We ran DFT (r2SCAN) on Ba2GeAs2 in P21/c and found that its shear modulus is 23 GPa and its Young's modulus is 57 GPa.
We ran Boltzmann equation in r²SCAN, with Cu's mass set to 107.9 on ordered CuBSe0.5S1.5 in C2 (temperature: 300, mass of: Cu, mass: 107.9) and found that its share of the lattice thermal conductivity that is tunnelling between modes at 300 K by the Boltzmann equation in r2SCAN, with one element's mass changed is 1.82 %, its share of the heat-carrying phonons' scattering that is by four-phonon collisions at 300 K by the Boltzmann equation in r2SCAN, with one element's mass changed is 8.9 %, its free path beyond which half of the heat is carried at 300 K by the Boltzmann equation in r2SCAN, with one element's mass changed is 246.4 nm, its lattice thermal conductivity along a at 300 K by the Boltzmann equation in r2SCAN, with one element's mass changed is 9.35 W/(m K), its lattice thermal conductivity along b at 300 K by the Boltzmann equation in r2SCAN, with one element's mass changed is 7.53 W/(m K) and its lattice thermal conductivity along c at 300 K by the Boltzmann equation in r2SCAN, with one element's mass changed is 8.95 W/(m K).
We ran DFT (r2SCAN) on As4 Mg1 Rh6 in P-6m2 and found that its ratio of the second-greatest to the greatest of the three principal plasma energies is 0.95, its share of sunlight that a flat surface absorbs is 48 %, its transmittance of daylight through a film 10 nm thick is 25 %, its plasmonic quality −ε1/ε2 at 633 nm is 0.00, its reflectance at 633 nm is 47 % and its contrast of the reflectance between polarisations at 633 nm is 3 points.
We ran r²SCAN+U on orthorhombic CaMoO3 and found that its energy above competing phases is -17 meV/atom.